DFT results

* α-cristobalite SiO2(101) with 4.9 single silanols per nm², band of the symmetric Hf-C stretch of CH bonded to two C and Hf (mixed with the skeletal bend at Hf bonded to five C and three O; one mode per cell) at the reacting site before the step O-Hf(C5H5)(OH)2* + H2O → O-Hf(OH)3* + CpH (earlier: HfCp(NMe2)3 binds at O-H and loses NMe2 as HNMe2, then H2O replaces the grafted group's NMe2 with OH, releasing HNMe2 (twice)), 1.6 nm² cell: GGA-PBEsol mean length of the stretching bonds 2.499 Å
* clean Mo(110), band of the symmetric Mo-C stretch of CH2 bonded to two Mo and O (mixed with the skeletal bend at O bonded to C and two Mo; skeletal bend at Mo bonded to C and 10 Mo; one mode per cell) at the reacting site after the step OMe* → H2C=O* + H* (earlier: OMe is adsorbed alone), A_cell = 1.1 nm²: GGA-PBEsol (remark: the product may have lower forms) mean length of the stretching bonds 2.270 Å
* a-InGaZnO4 with 6.9 surface OH sites per nm², band of the O-H stretch of hydrogen-bonded OH bonded to Ga and In (one mode per cell) at the reacting site after the step O-H* + O-AlCl2* → (O)2AlCl* + HCl (earlier: AlCl3 monomer binds at O-H and loses Cl as HCl), A_cell = 1.2 nm²: GGA-PBEsol (remark: one small patch, and a learned potential made the glass; other bonds also changed, which the equation doesn't show; the product may have lower forms) mean length of the stretching bonds 1.028 Å
* Ge(100)-2×1 saturated with one SH and one H per dimer (SH groups aligned on one side of the row), band of the Mo-Cl stretch of Cl bonded to Mo (mixed with the skeletal bend at Mo bonded to Cl, two O and S; one mode per cell) at the reacting site after the step S-H* + MoO2Cl2 → S-MoO2Cl* + HCl, A_cell = 1.3 nm²: GGA-PBEsol (remark: the product may have lower forms) mean length of the stretching bonds 2.272 Å
* (2×1)-reconstructed Si(100) surface with each dimer atom capped by a single H, band of the symmetric Si-C stretch of CH3 bonded to Si (mixed with the bend of SiH bonded to three Si; one mode per cell) at the reacting site after the step Si-H* + SiMe3Cl → Si-SiMe3* + HCl, A_cell = 1.2 nm²: r²SCAN+rVV10 (remark: the product may have lower forms) mean length of the stretching bonds 1.873 Å, Cartesian force constant between the bond's two atoms (along the bond) 14.1 eV/Å², share of the named motion in the band 54 %
* clean (-111) facet of m-HfO2, band of the Mo-O stretch of O bonded to Hf and Mo (one mode per cell) at the reacting site after the step MoCl5 → MoCl4* + Cl*, A_cell = 1.3 nm²: GGA-PBEsol (remark: the product may have lower forms) mean length of the stretching bonds 1.752 Å
* β-Si3N4(0001) with 6.0 NH2/nm² and 6.0 NH/nm², band of the C-C stretch of CH bonded to two C and Ru (the lower in wavenumber of 2 such; one mode per cell) at the reacting site after the step N-H* + RuCp2 → N-Ru(C5H5)* + CpH, A_cell = 1.5 nm²: r²SCAN+rVV10 (remark: the product may have lower forms) mean length of the stretching bonds 1.433 Å, Cartesian force constant between the bond's two atoms (along the bond) 27.7 eV/Å², share of the named motion in the band 76 %
* bare Ru(0001), band of the C-H stretch of CH3 bonded to C (the higher in wavenumber of 2 such; 2 modes per cell) at the reacting site after the step SiH3(NiPr2) → SiH3* + NiPr2*, 1.0 nm² cell: GGA-PBEsol (remark: the product may have lower forms) mean length of the stretching bonds 1.104 Å
* Ir(111) with 0.25 ML of O in fcc hollows, (2×2), band of the antisymmetric Ru-C stretch of CH bonded to two C and Ru (mixed with the skeletal bend at C bonded to three C and Ru; skeletal bend at CH bonded to two C and Ru; the lower in wavenumber of 2 such; one mode per cell) at the reacting site after the step Ru(EtCp)2 → C14H17Ru* + H* (Ru(EtCp)2 dissociates at a C-H bond of an ethyl's CH3), A_cell = 1.0 nm²: GGA-PBEsol (remark: the product may have lower forms) mean length of the stretching bonds 2.165 Å